Computed values

r2SCAN on HSE06 geometries predicts that a defect pair of Si replacing Hf and C replacing O (SiHf–CO) in monoclinic hafnium oxide (space group P2_1/c) (charge -1, spin 1/2, on the O site with 4 Hf at a mean 2.20 Å, about C1 symmetry, nucleus: Hf with 6 O at 2.03 to 2.26 Å and 1 C at 2.38 Å, 2.38 Å from the atom with the most spin) (remark: this charge is never the stable one; the isotropic part lacks core polarization) has an isotropic ¹⁷⁷Hf hyperfine coupling a of 81.9 MHz and an axial ¹⁷⁷Hf hyperfine coupling b (A∥ = a + 2b) of 9.77 MHz.